Simulation summary

YInGa4Al2N8 (Pm), -2.4% strain applied along the [100] axis by GGA-PBEsol -> calculated band gap 1.50 eV
Ge6SSe2Te3 (C2/m) by GGA-PBEsol (remark: doubtful: the gap is so narrow that the bands may be crossed or inverted) -> calculated band gap 0.06 eV
LiCdPO4 (I-4), biaxially strained by +0.8% in the (110) plane by HSE06@PBE -> calculated band gap 4.79 eV
AlInSb2 (P-4m2), +0.75% uniaxial strain along [001] by HSE06@PBE -> calculated band gap 1.29 eV
KInPI (R3m) by HSE06@PBE -> calculated band gap 1.82 eV
TaMoS3Se (P-3m1), +2.4% strain applied along the [11-20] axis by PBE+D3(BJ) -> calculated band gap 0.00 eV
ZrGeO4 (Cmmm) by WC -> calculated band gap 1.34 eV
Ca2PCl (P3m1) by GW (G₀W₀@PBEsol) -> calculated band gap 2.89 eV